Simulation summary

Mg-doped antipolar orthorhombic Pbca ZrO2 with 6.25% Mg on the cation sites and 3.12% charge-compensating O vacancies on the O sites, clamped to the polar phase's (001) plane at 0% biaxial strain, in its own lowest orientation, one quasi-random Zr30Mg2O62 cell
functional: r²SCAN+rVV10
mean net Bader charge of Mg: 1.77 e
mean net Bader charge of Zr: 2.68 e
mean net Bader charge of O: -1.36 e

Mg-doped antipolar orthorhombic Pbca HfO2 with 6.25% Mg on the cation sites and 3.12% charge-compensating O vacancies on the O sites, clamped to the polar phase's (111) plane at -2% biaxial strain, in its own lowest orientation, one quasi-random Hf30Mg2O62 cell
functional: r²SCAN+rVV10
mean net Bader charge of Mg: 1.77 e
mean net Bader charge of Hf: 2.72 e
mean net Bader charge of O: -1.37 e